Computed values

We ran r2SCAN+rVV10 on the reaction Si-N + HF → Si-F + H-N of one molecule with one Si-N bond in SiOCN glass (H atomic fraction 11%, model stoichiometry Si40O40N18C10H14) (at one 1.72 Å bond picked as typical, with the attacked Si bonded to 2 O and 2 N, and the leaving N to 3 Si at angles of 122° and 127° to the bond, in the product) (remark: the glass is a bond-switching model; the attacked bond doesn't fully break) and found that its net charge on the attacked Si by Bader partitioning is 3.20 e, its net atomic charge of the leaving N from Bader analysis is -2.01 e, its atoms-in-molecules (AIM) net charge of the molecule's fluorine is -0.86 e and its transferred-H Bader charge is 0.48 e. We ran r2SCAN+rVV10 on the reaction Si-CH3 + HCl → Si-Cl + CH4 of one molecule with one Si-CH3 bond in porous organosilicate glass (SiCOH) with two methyl groups to three Si (modelled as Si27C18O45H54) (at one 1.83 Å bond picked as typical, with the attacked Si bonded to 3 O and 1 C, and the leaving C to 3 H and 1 Si at angles of 110°, 111° and 111° to the bond, before the molecule comes) (remark: the glass is a bond-switching model) and found that its net charge on the attacked Si by Bader partitioning is 3.16 e and its net atomic charge of the leaving C from Bader analysis is -0.76 e. We ran r2SCAN+rVV10 on the reaction Si-H + H2 → Si-H + H2 of one molecule with one Si-H bond in hydrogenated amorphous silicon, with 10% H (modelled as H12Si108) (at one 1.5 Å bond picked for a low transition state, with the attacked Si bonded to 1 H and 3 Si, and the leaving H to 1 Si, with the molecule beside it, before it reacts) (remark: a learned potential made the glass) and found that its net charge on the attacked Si by Bader partitioning is 0.48 e, its net atomic charge of the leaving H from Bader analysis is -0.62 e, its AIM charge on the attacking hydrogen atom from the reactant molecule is -0.13 e and its transferred-H Bader charge is 0.00 e. We ran r2SCAN+rVV10 on the reaction Si-F + HCl → Si-Cl + HF of one molecule with one Si-F bond in fluorosilicate glass (SiOF) with 7% F (modelled as Si36F8O68) (at one 1.58 Å bond picked for a low transition state, with the attacked Si bonded to F at 1.58, O at 1.61, O at 1.61 and O at 1.61 Å, and the leaving F to 1 Si, before the molecule comes) (remark: the glass is a bond-switching model) and found that its net charge on the attacked Si by Bader partitioning is 3.28 e and its net atomic charge of the leaving F from Bader analysis is -0.84 e.